DFT results

4H-carborundum, defect pair of a Ga-on-Si substitution and a C interstitial, lowest-energy configuration for each charge state by DD-r2SCAN (remark: not checked against measurements) -> relaxation volume for q = -1, E_F at the VBM 15.1 Å^3, relaxation volume at charge -1, Fermi level at the bottom of the conduction band 14.6 Å^3, formation energy shift per percent of tensile biaxial (001) strain, q = -1, at E_F = E_V -404 meV/%, rate of change of the formation energy with uniaxial-stress tensile strain along [100], q = -1, Fermi energy at the valence band edge, lowest value over orientations -268 meV/%, maximum strain derivative of the defect formation energy over orientations, uniaxial tension along [100], charge state -1, Fermi level at the VBM -108 meV/%
polar orthorhombic hafnium dioxide (Pca21, orthorhombic), defect pair of a C-on-O substitution and a La-on-Hf substitution, lowest-energy configuration for each charge state by DD-r2SCAN (remark: not checked against measurements) -> relaxation volume for q = +1, E_F at the VBM 16.4 Å^3, relaxation volume at charge +1, Fermi level at the bottom of the conduction band 18.2 Å^3, formation energy shift per percent of tensile biaxial (001) strain, q = +1, at E_F = E_V -440 meV/%, slope of defect formation energy vs. tensile strain, uniaxial stress along [100], charge +1, Fermi level at the valence band edge -271 meV/%